Calculated properties

Task: estimate the r2SCAN+rVV10 result for CdAsP in I212121, orthorhombic.
Answer: bulk modulus 51 GPa

Task: estimate the r²SCAN result for orthorhombic lanthanum yttrium oxide.
Answer: bulk modulus 144 GPa